Mo/Si-terminated tetragonal MoSi₂(110) surface with subsurface interstitial F, fluorine overlayer of 5.6 atoms/nm² (3 per cell), most loosely bound atom at its most stable interstitial site 2.15–4.3 Å deep, others left adsorbed | rev-vdW-DF2 (remark: run without spin, though it may be magnetic; metastable, as a structure with a displaced host atom lies over 1 eV lower) | height of the fluorine atom over the uppermost atoms of the pristine surface -2.78 Å | minimum F–Si interatomic distance 1.91 Å | minimum F–Mo interatomic distance 2.15 Å | shortest distance from this fluorine atom to another fluorine atom of the layer 5.37 Å | atoms-in-molecules (AIM) charge of fluorine -0.88 e
subsurface interstitial F under the stepped Ir(211) surface, 1.4 F atoms/nm², most stable site 2.15 to 4.3 Å deep | rev-vdW-DF2 (remark: metastable, as a structure with a displaced host atom lies over 1 eV lower) | height of the fluorine atom over the uppermost atoms of the pristine surface -2.96 Å | minimum F–Ir interatomic distance 2.01 Å | atoms-in-molecules (AIM) charge of fluorine -0.61 e
interstitial F atom beneath the Mo(111) surface, 1.9 fluorine atoms per nm², in the most stable of the sites lying 2.15 to 4.3 Å under the surface | rev-vdW-DF2 | height of the fluorine atom over the uppermost atoms of the pristine surface -4.59 Å | minimum F–Mo interatomic distance 2.04 Å | atoms-in-molecules (AIM) charge of fluorine -0.81 e
subsurface interstitial F under the Ni-terminated δ-Ni2Si(100) surface, axes b < a < c, the most weakly bound atom of an adsorbed layer of 5.7 F atoms/nm² (3 per cell), with the others left on the surface, most stable site up to 2.15 Å deep | rev-vdW-DF2 | height of the fluorine atom over the uppermost atoms of the pristine surface -1.73 Å | minimum F–Ni interatomic distance 2.06 Å | minimum F–Si interatomic distance 2.42 Å | shortest distance from this fluorine atom to another fluorine atom of the layer 4.05 Å | atoms-in-molecules (AIM) charge of fluorine -0.75 e